Simulation summary

formula, system, functional, remark, result
activated complex for hydrogen diffusion into the silicon-terminated (110) face of Mo₃Si, "H overlayer of 10.3 nm⁻² (7/cell), least-bound adatom between its lowest-energy sites at depth ≤ 2.15 Å and at 2.15–4.3 Å, the rest remaining on the surface", rev-vdW-DF2, -, "vibrational wavenumber of H in the frozen host (lower of two modes normal to the path) 1471 cm⁻¹; H local vibrational mode (LVM) frequency, higher of two normal to the migration path, host frozen 1890 cm⁻¹"
atomic H adsorbate on the Mo(100) slab, "15.1 H/nm² adlayer (12 per cell), weakest-bound atom in its most stable position, in the presence of the other adatoms", rev-vdW-DF2, -, frozen-host frequency of the lowest-lying of the three vibrational modes of the hydrogen atom 562 cm⁻¹; middle of the three vibrational frequencies of H (host atoms fixed) 1008 cm⁻¹; largest of the three hydrogen vibration frequencies in the rigid-lattice approximation 1370 cm⁻¹
added hydrogen atom in amorphous W₆₄B₂₀N₁₆, "individual cell, minimum-energy site, local environment: W at 1.83, 1.85, 1.89 Å", r2SCAN meta-GGA, a learned potential made the glass, "H vib. freq. (lowest of 3, fixed host) 1086 cm⁻¹; H vibrational frequency (host atoms fixed, middle of three modes) 1308 cm⁻¹; highest of the three local vibrational mode (LVM) frequencies of H in the frozen host 1574 cm⁻¹"
transition state for diffusion of H into the Si-terminated MnP-type RhSi(011) surface, "axes b < a < c, the most weakly bound atom of an adsorbed layer of 10.1 H atoms/nm² (8 per cell), with the others left on the surface, between its most stable site on the surface and that up to 2.15 Å deep", rev-vdW-DF2, -, "vibrational wavenumber of H in the frozen host (lower of two modes normal to the path) 1392 cm⁻¹; H local vibrational mode (LVM) frequency, higher of two normal to the migration path, host frozen 1716 cm⁻¹"
interstitial H in the subsurface of Al/Ru-terminated RuAl(110), "10.5 H/nm² adlayer (8 per cell), weakest-bound atom placed in its most stable position 2.15 to 4.3 Å beneath the surface, all others adsorbed", rev-vdW-DF2, -, frozen-host frequency of the lowest-lying of the three vibrational modes of the hydrogen atom 1050 cm⁻¹; middle of the three vibrational frequencies of H (host atoms fixed) 1068 cm⁻¹; largest of the three hydrogen vibration frequencies in the rigid-lattice approximation 1786 cm⁻¹